r²SCAN on r²SCAN+rVV10 geometries run on bare Ge(100), with buckled dimers (p(2×2)), surface Ge atom (bonded to 3 Ge, and to N of the adsorbate; 0.6 Å below the adsorbate-free surface's top heavy atom) beside intact adsorbed pyridine, coverage 0.78 per nm² finished: Ge Bader charge (ground state) = 0.29 e, q_Bader(Ge) with the core hole (hole charge included) = 0.11 e
r²SCAN on r²SCAN+rVV10 geometries run on gaseous germane (GeH4), Ge atom (bonded to 4 H), gas phase, single molecule finished: Ge Bader charge (ground state) = 1.25 e, q_Bader(Ge) with the core hole (hole charge included) = 1.31 e
r²SCAN run on hafnon (HfSiO4), Ge atom occupying a Hf lattice site, charge -2, atom: Ge with 8 O at 2.23 to 2.46 Å, part of the defect finished: net Bader charge on Ge in the ground state = 1.50 e
r²SCAN on r²SCAN+rVV10 geometries run on pristine p(2×2)-reconstructed Si(100) with buckled dimers, Ge atom (in Cl2Ge; bonded to 2 Cl, and to Si of the surface) of reacted GeCl4 (split into Cl2Ge (on Si) and 2 × Cl (on Si)), adsorbate coverage of 0.85 per nm² (remark: other products may be lower) finished: Ge Bader charge (ground state) = 0.66 e
r²SCAN run on cubic BN [F-43m], substitutional Ge solute on the N site at a coherent (111) twin boundary, rotation twin, q = -1 finished: net atomic charge of Ge from Bader analysis, site nearest the fault plane = 0.36 e, d_NN(Ge), site closest to fault plane = 1.809 angstrom, Bader charge on Ge in the bulk-like region far from the fault = 0.37 e, Ge nearest-neighbour distance far from the fault plane = 1.807 angstrom
r²SCAN run on monoclinic ZrO2, complex formed by a Ge atom occupying a Zr lattice site and a Cl atom occupying an O lattice site, charge +1, on the O site with 3 Zr at 2.05 to 2.16 Å, atom: Ge with 5 O at 1.83 to 1.96 Å and 1 Cl at 2.32 Å, part of the defect finished: net Bader charge on Ge in the ground state = 2.46 e
r²SCAN on r²SCAN+rVV10 geometries run on bare TiSi2 (001) substrate (C54 phase), Ge atom (in GeH3; bonded to 3 H, and to Si and Ti of the surface) of reacted GeH4 (split into GeH3 (on Si and Ti) and H (on Si and Ti)), adsorbate coverage of 0.64 per nm² (remark: the thin slab distorts; the surface is metastable, as it has a lower form; other products may be lower) finished: Ge Bader charge (ground state) = 0.63 e, q_Bader(Ge) with the core hole (hole charge included) = 0.47 e, core-hole-induced increase in the adsorbate's Bader electron count (overestimates CT) = 0.86
r²SCAN run on zinc blende Si0.5Ge0.5, complex formed by a missing Si atom and a P atom occupying a Ge lattice site, ordered alloy phase, net charge +1 finished: Bader charge of one Ge atom 2.8 Å from the defect center = -0.19 e, average net Bader charge of 3 silicon atoms at a distance of 3.0 Å from the defect centre = 0.70 e, average net Bader charge of 2 germanium atoms at a distance of 3.0 Å from the defect centre = -0.23 e, average net Bader charge of 4 silicon atoms at a distance of 4.0 Å from the defect centre = 0.31 e, average net Bader charge of 5 germanium atoms at a distance of 4.0 Å from the defect centre = -0.33 e
r²SCAN on r²SCAN+rVV10 geometries run on SiO2(101) (α-cristobalite, single SiOH: 4.9 nm⁻²), Ge atom (in Cl3GeH2HfO3; bonded to 3 O, and to O of the surface) of the adsorbed product of the step Ge-O-H* + HfCl4 → Ge-O-HfCl3* + HCl (earlier: GeCl4 binds at O-H and loses Cl as HCl, then H2O replaces the grafted group's Cl with OH, releasing HCl (three times)), adsorbate coverage of 0.61 per nm² (remark: the product may have lower forms) finished: Ge Bader charge (ground state) = 2.49 e, q_Bader(Ge) with the core hole (hole charge included) = 2.80 e, core-hole-induced increase in the adsorbate's Bader electron count (overestimates CT) = 0.22
r²SCAN run on cubic Ag [Fm-3m], (111) cleavage with Ge replacing Ag atoms at the fracture plane, germanium sheet concentration 3.42/nm², equivalent to 1 in every 4 primitive planar cells, neutral supercell, split at an interlayer distance of 2.37 Å and then relaxed, Ge on the exposed face finished: Bader charge on Ge = -0.05 e, shortest Ge-Ag interatomic distance = 2.878 angstrom, z(Ge) − z(topmost host atom) = -0.02 angstrom
r²SCAN run on Ru [P63/mmc], Ge on Ru's site at the coherent twin boundary on (10-12) finished: Ge Bader charge, tighter site in the fault plane = 0.21 e, distance from Ge to its nearest atom, on the tighter site in the fault plane = 2.53 angstrom, Bader charge on Ge in the bulk-like region far from the fault = 0.18 e, Ge nearest-neighbour distance far from the fault plane = 2.66 angstrom, ΔV_rel at a site remote from the fault plane = 0.9 Å³
r²SCAN run on alpha-Al2O3 [R-3c], F on O's site next to Ge on Al's site, charge 0, atom: Ge with 5 O at 1.97 to 2.34 Å and 1 F at 2.33 Å, part of the defect finished: net Bader charge on Ge in the ground state = 1.38 e
r²SCAN run on cubic RuAl [Pm-3m], Ge_Ru at the (110) APB, 1/2[1-11] shift, after a sideways translation away from the ideal geometry finished: net atomic charge of Ge from Bader analysis, site nearest the fault plane = -0.72 e, d_NN(Ge), site closest to fault plane = 2.61 angstrom, Ge nearest-neighbour distance far from the fault plane = 2.721 angstrom, ΔV_rel at a site remote from the fault plane = 3.1 Å³
r²SCAN run on tetragonal GeO2, Al atom occupying a Ge lattice site, charge -1, atom: Ge with 6 O at 1.85 to 1.91 Å, 2.8 Å from the defect finished: net Bader charge on Ge in the ground state = 2.58 e, Bader charge difference Δq of Ge (defective minus pristine crystal) = 0.00 e
r²SCAN run on Ge atom dissolved interstitially in amorphous Ru50Ta50, optimized from starting points in the largest free-volume pockets, avg. over sites (remark: a learned potential made the glass) finished: Bader charge of Ge at the saddle point of the lowest-barrier hop = -0.44 e, volume of the Bader basin of Ge at the easiest hop's saddle = 16.1 Å³, μ(Ge) at the saddle point, lowest-barrier hop = 0.0 μB, nearest-neighbor distance of Ge at the saddle point of the lowest-barrier hop = 2.39 angstrom
r²SCAN run on hexagonal AlN [P63mc], Ge_Al at the (11-20) prismatic stacking fault, displacement vector 1/2[1-101], charge state +1 finished: net atomic charge of Ge from Bader analysis, site nearest the fault plane = 2.03 e, d_NN(Ge), site closest to fault plane = 1.85 angstrom, Bader charge on Ge in the bulk-like region far from the fault = 2.08 e, Ge nearest-neighbour distance far from the fault plane = 1.871 angstrom
r²SCAN run on Ge atom dissolved interstitially in amorphous Al2O3, defect charge +3, energetically preferred site of each cell, arithmetic mean over cells (remark: a learned potential made the glass) finished: Bader charge on the Ge atom = 1.86 e, N↑ − N↓ = 1 μB
r²SCAN run on an extra Ge atom in hydrogenated amorphous silicon carbonitride (SiCN:H) with 39% H, charge +2, mean over cells' lowest sites (remark: the glass is a bond-switching model) finished: Bader charge on the Ge atom = 0.97 e, N↑ − N↓ = 0 μB
r²SCAN run on cubic Al3Sc [Pm-3m], Ge_Al at the (111) SISF, R = 1/3[-1-12] finished: net atomic charge of Ge from Bader analysis, site nearest the fault plane = -1.73 e, d_NN(Ge), site closest to fault plane = 2.687 angstrom, Bader charge on Ge in the bulk-like region far from the fault = -1.44 e, Ge nearest-neighbour distance far from the fault plane = 2.838 angstrom, ΔV_rel at a site remote from the fault plane = -0.8 Å³
r²SCAN run on Al [Fm-3m], cleavage through a sheet of Ge on Al sites in the (111) plane, 3.63 Ge per nm² or 1 per 4 primitive cells of the plane, neutral cell, cut between atomic planes 2.30 Å apart, with Ge on the relaxed surface after cleaving finished: Bader charge on Ge = -1.12 e, shortest Ge-Al interatomic distance = 2.82 angstrom, z(Ge) − z(topmost host atom) = 0.05 angstrom
r²SCAN run on bixbyite In2O3 [Ia-3], complex formed by a N atom occupying an O lattice site and a Ge atom occupying an In lattice site, charge 0, on the In site with 6 O at 2.18 Å, atom: Ge with 1 N at 1.92 Å and 5 O at 1.98 to 2.01 Å, part of the defect finished: net Bader charge on Ge in the ground state = 2.35 e
r²SCAN run on wurtzite GaN [P63mc], complex formed by the H interstitial and a Ge atom occupying a Ga lattice site, charge 0, atom: Ge with 1 H at 1.66 Å and 4 N at 1.92 to 2.02 Å, part of the defect finished: net Bader charge on Ge in the ground state = 1.99 e
r²SCAN run on beta-Ga2O3 [C2/m], complex formed by interstitial O and a Ge atom occupying a Ga lattice site, charge -1, on the Ga site with 4 O at 1.84 to 1.87 Å, atom: Ge with 5 O at 1.81 to 1.87 Å, part of the defect finished: net Bader charge on Ge in the ground state = 2.48 e
r²SCAN on r²SCAN+rVV10 geometries run on CoSi2(111) without adsorbates, its outer trilayer consisting of one Co plane between two Si planes, Ge atom (in GeH2; bonded to 2 H, and to Co and Si of the surface) of reacted GeH4 (split into GeH2 (on Co and Si) and 2 × H (on Si)), adsorbate coverage of 0.91 per nm² (remark: other products may be lower) finished: Ge Bader charge (ground state) = 0.86 e, q_Bader(Ge) with the core hole (hole charge included) = 0.61 e, core-hole-induced increase in the adsorbate's Bader electron count (overestimates CT) = 1.03
r²SCAN run on β-Si3N4 [P63/m], Ge on Si's site next to a vacancy of N, charge -3, on the N site with 3 Si at 1.73 to 1.74 Å, atom: Ge with 2 N at 2.23 to 2.24 Å and 2 Si at 2.36 Å, part of the defect finished: net Bader charge on Ge in the ground state = 0.53 e
r²SCAN run on hexagonal TaSi2 [P6222], Ge atom occupying a Ta lattice site finished: Bader charge on Ge = -0.13 e, local magnetic moment on Ge = 0.0 μB, relaxation volume = 4.8 Å³, shortest Ge-Si interatomic distance = 2.53 angstrom, shortest Ge-Ta interatomic distance = 2.91 angstrom
r²SCAN (VASP) run on cubic InP [F-43m], substitutional Ge solute on the In site at a coherent (111) twin boundary, rotation twin, q = +1 finished: net atomic charge of Ge from Bader analysis, site nearest the fault plane = 0.7 e, distance from Ge on the site closest to the fault plane to its nearest P neighbor = 2.385 angstrom, off-center displacement of Ge at the site closest to the fault plane = 0.01 angstrom, Bader charge on Ge in the bulk-like region far from the fault = 0.7 e, minimum Ge–P distance far from the fault plane = 2.382 angstrom, off-site shift Δr(Ge) at a site remote from the fault = 0.00 angstrom
r²SCAN run on cubic Au [Fm-3m], substitutional Ge solute on the Au site at a coherent (111) twin boundary finished: net atomic charge of Ge from Bader analysis, site nearest the fault plane = 0.49 e, d_NN(Ge), site closest to fault plane = 2.917 angstrom, Bader charge on Ge in the bulk-like region far from the fault = 0.50 e, Ge nearest-neighbour distance far from the fault plane = 2.91 angstrom, ΔV_rel at a site remote from the fault plane = 0.8 Å³
r²SCAN run on TiAl3 [I4/mmm], Ge migration by the vacancy mechanism, on Al's site, paired with a vacancy of Al finished: QTAIM (Bader) net atomic charge of Ge at the saddle point = -1.53 e, magnetic moment of Ge at the transition state = 0.0 μB, relaxation volume ΔV_rel at the transition state = -2.6 Å³, closest Ge-Al contact in the saddle-point configuration = 2.68 angstrom, closest Ge-Ti contact in the saddle-point configuration = 2.80 angstrom
r²SCAN run on GaSb [F-43m], Ge on Sb's site at the intrinsic stacking fault on (111), charge -1 finished: net atomic charge of Ge from Bader analysis, site nearest the fault plane = -0.35 e, d_NN(Ge), site closest to fault plane = 2.462 angstrom, Bader charge on Ge in the bulk-like region far from the fault = -0.35 e, Ge nearest-neighbour distance far from the fault plane = 2.46 angstrom
r²SCAN (VASP) run on cubic GaAs [F-43m], As-site Ge at the (111) ESF, in the q = -1 charge state finished: net atomic charge of Ge from Bader analysis, site nearest the fault plane = -0.4 e, distance from Ge on the site closest to the fault plane to its nearest Ga neighbor = 2.397 angstrom, off-center displacement of Ge at the site closest to the fault plane = 0.00 angstrom, Bader charge on Ge in the bulk-like region far from the fault = -0.4 e, minimum Ge–Ga distance far from the fault plane = 2.397 angstrom, off-site shift Δr(Ge) at a site remote from the fault = 0.00 angstrom
r²SCAN run on 4H-SiC, complex formed by an O atom occupying a C lattice site and a Ge atom occupying a Si lattice site, 4H polytype, charge 0, on the Si site with 4 C at 1.89 to 1.90 Å and the C site with 4 Si at 1.89 Å, atom: Ge with 3 C at 1.96 to 2.07 Å and 1 O at 2.45 Å, part of the defect finished: net Bader charge on Ge in the ground state = 1.04 e